Simulation summary

| crystal | space group | case | method | result |
|---|---|---|---|---|
| Sr2AlTaO6 | C2/m, #12 | -1.5% uniaxial strain along [010] | PBEsol | theoretical energy gap 3.58 eV |
| Pb2InVO6 | P4/mmm, #123 | at 4 GPa | PET-OMat-S (machine-learned potential) | cell volume per atom 13.2 Å^3/atom |